Simulation summary

With rev-vdW-DF2, we obtain for the band of the O-H stretch of OH bonded to Si (2 modes per cell) at the reacting site before the step O-SiMe3* + [AlMe2(OiPr)]2 → O-Al2Me3(OiPr)2* + SiMe4 (earlier: SiMe3(NMe2) binds at O-H and loses NMe2 as HNMe2) on (101) surface of α-cristobalite SiO$_2$ with 4.9 Q³ silanols/nm² (1.6 nm² supercell) (remark: not checked against measurements) an I$_{IR}$ per cell (E ⊥ surface) of 34 km/mol.
With rev-vdW-DF2, we obtain for the band of the symmetric N-H stretch of NH2 bonded to Si (4 modes per cell) at the reacting site before the step N-H* + HfCl4 → N-HfCl3* + HCl on NH$_2$/H-terminated Si(100)-(2×1) (one of each per dimer, all NH$_2$ on the same side of the dimer row) (1.2 nm² supercell) (remark: not checked against measurements) an I$_{IR}$ per cell (E ⊥ surface) of 12 km/mol.
Calculations on the band of the Hf-O stretch of O bonded to C and Hf (mixed with the motion of the slab's own bonds; skeletal bend at Al bonded to six O; 2 modes per cell) at the reacting site after the step O-H* + Hf(OMe)4 → O-Hf(OMe)3* + MeOH on hydroxylated α-Al$_2$O$_3$(0001) with a bridging OH density of 15.3 nm⁻² (1.4 nm² supercell) with PBEsol (remark: not checked against measurements; the product may have lower forms; less sure, as it couples to atoms that were held) yield an I$_{IR}$ per cell (E ⊥ surface) of 14 km/mol.
With rev-vdW-DF2, we obtain for the band of the antisymmetric Ru-C stretch of CH bonded to two C and Ru (mixed with the skeletal bend at CH bonded to two C and Ru; one mode per cell) at the reacting site after the step Ru(chd)(CO)3 → Ru(chd)(CO)2* + CO (chd = 1,3-cyclohexadiene) on β-Si$_3$N$_4$(0001) with NH$_2$ and NH coverages of 6.0 and 6.0 nm⁻² (1.5 nm² supercell) (remark: not checked against measurements; the product may have lower forms) an I$_{IR}$ per cell (E ⊥ surface) of 0.1 km/mol.